Simulation summary

We ran G0W0@ωB97X-D3(BJ)//ωB97X-D3(BJ) on gaseous ScCl2(OiPr) (name: dichloro(isopropoxo)scandium) (remark: not checked against measurements) and found that its binding energy of occupied level 13 (counted from the highest, with levels of like energy grouped) is 16.8 eV, its binding energy of occupied level 14 (counted from the highest, with levels of like energy grouped) is 19.8 eV, its binding energy of occupied level 15 (counted from the highest, with levels of like energy grouped) is 22.9 eV, its binding energy of occupied level 16 (counted from the highest, with levels of like energy grouped) is 23.9 eV, its binding energy of occupied level 17 (counted from the highest, with levels of like energy grouped) is 24.5 eV and its binding energy of occupied level 18 (counted from the highest, with levels of like energy grouped) is 30.5 eV. When the Al-F pair (Al_Hf–F_O) in hafnium dioxide (HfO₂) in Pca2₁ (charge -1, spin 1/2, on the O site with 3 Hf at a mean 2.10 Å, about C1 symmetry, nucleus: F with 1 Al at 1.94 Å and 2 Hf at 2.40 to 2.47 Å, part of the defect, 2.47 Å from the atom with the most spin) is calculated with hybrid DFT (HSE06) (remark: this charge is never the stable one; the electron may be partly the host's own; in a test radical the isotropic part was over 25% off the all-electron value), the isotropic ¹⁹F hyperfine coupling a is 248 MHz and the axial ¹⁹F hyperfine coupling b (A∥ = a + 2b) is 27.6 MHz. When the reaction N(surface) + 3/2 Cl2(g) → 3 Cl(surface) + 1/2 N2(g) on initially bare VN(100), after replacing 6.0 N per nm² by 3 Cl each (0.67 nm² cell) is calculated with RPBE//r2SCAN+rVV10 (remark: not checked against measurements; a rebuilt layer, which a real surface needn't reach; its electronic state is in doubt), the mean reaction energy (from zero up to this coverage) is -2.60 eV. We ran r2SCAN with half a core hole on an O atom (neighbours In at 2.04 Å (which has 5 O), In at 2.10 Å (6 O), In at 2.20 Å (5 O), Zn at 2.40 Å (5 O)) in a-InZnO (In:Zn = 1:2) (defect-free, quenched sample 4, 1 eV broadening, energy scale calibrated to ZnO's measured peak) (remark: such values missed their lab check; a learned potential made the glass) and found that its onset of the O K-edge absorption (where the cross-section reaches 0.25 Mb) is 530.92 eV, its centroid of the O K-edge absorption (over 528 to 548 eV) is 538.62 eV, its peak energy of the O K-edge absorption (1st of 4 peaks) is 533.3 eV, its peak energy of the O K-edge absorption (2nd of 4 peaks) is 536.4 eV, its peak energy of the O K-edge absorption (3rd of 4 peaks) is 541.2 eV and its peak energy of the O K-edge absorption (4th of 4 peaks) is 544.9 eV.